Simulation summary

| compound | system | method | remark | isotropic As-75 hyperfine coupling of the atom with the most spin (charge state +1) [MHz] |
|---|---|---|---|---|
| O vacancy in the interfacial region between Al2O3 and the As-terminated In0.5Ga0.5As(001) substrate | 1.8 Å into the amorphous Al2O3 from interface 1, the upper As-terminated (001) face of In0.5Ga0.5As against Al2O3, at a site bonded to 4 Al | HSE06 | one site in one model; the carrier is trapped on other atoms nearby; this method missed its lab check | 139.9 |